Simulation summary

At the GGA-PBEsol level, hexagonal CdS shows an elastic constant C33 of 94.94 GPa, an elastic constant C44 of 15.08 GPa, a Poisson's ratio (Hill average) of 0.371, a longitudinal speed of sound in a polycrystal of 4.176 km/s, a transverse speed of sound in a polycrystal of 1.890 km/s and an elastic Debye temperature of 217.8 K. When CdS (P63mc) is measured, the C33 is 93.6 GPa, the C44 is 14.87 GPa (hexagonal, single crystal, 298 K), the Poisson's ratio is 0.38 (hexagonal, polycrystal, 293 K), the longitudinal speed of sound is 4.24 km/s (wurtzite), the transverse speed of sound is 1.79 km/s and the Debye temperature is 215 K (from elastic constants, low-temperature limit, T = 0).

According to PET-MAD-S 1.6+D3(BJ) (machine-learned potential), 2H-SiC [P63mc] (at 1.5 GPa) has a lowest optical phonon at the zone centre (negative if imaginary) of 261.2 cm⁻¹, a mean lattice thermal conductivity at 300 K of 524.6 W/(m K), a lattice thermal conductivity across the c axis at 300 K of 559.0 W/(m K), a lattice thermal conductivity along the c axis at 300 K of 455.8 W/(m K) and a mean lattice thermal conductivity at 300 K with a single isotope of each element of 581.0 W/(m K). In the lab, SiC (4H, P63mc) at ambient pressure shows a thermal conductivity of 5 W/(cm K) and a thermal conductivity of 345 W/(m K) (single crystal, along c, 300 K, semi-insulating). In the lab, SiC (6H, P63mc) at ambient pressure shows a thermal conductivity of 490 W/(m K) (single crystal, in the basal plane, 300 K, high purity).

According to optB88-vdW, rock salt NaCl [Fm-3m] (-0.75% biaxial strain in the (001) plane) has a lowest optical phonon at the zone centre (negative if imaginary) of 172.1 cm⁻¹.

According to HSE, rhombohedral Al4C3 [R-3m] (+0.8% uniaxial strain along [0001]) has a theoretical smallest direct gap of 2.945 eV.

According to LDA, diamond cubic Si [Fd-3m] has an energy relative to the lonsdaleite structure of -9.65 meV/atom.

At the PBE+D3 level, RbN2 [I4/mmm] shows a density of states within about 0.2 eV of the Fermi level of 0.740 states/eV per atom, a mean Fermi velocity of 3.014 10⁵ m/s, an elastic constant C11 of 18.19 GPa, an elastic constant C12 of 19.77 GPa, an elastic constant C13 of 0.67 GPa and an elastic constant C33 of 76.62 GPa.

At the AM05 level, TaHf2C3 [P-3m1] shows an energy of formation of -0.92 eV/atom.

At the PBE0 level, zinc-blende BP [F-43m] (+2.4% biaxial strain in the (001) plane) shows a theoretical band gap of 2.18 eV. Experimentally, unstrained BP (F-43m) has a band gap of 2.1 eV.